DFT results

* titanium(IV) carbide [#194], (0001) face, 12.9 Å film: PBE ⟨d_NN⟩ 2.081 Å, extent of the slab's atomic coordinates along the surface normal 10.65 Å, shortest nearest-neighbor distance 2.070 Å
* Ag9Ga2Sn [P-3m1]: PBEsol formation energy from the elements 0.0 eV/atom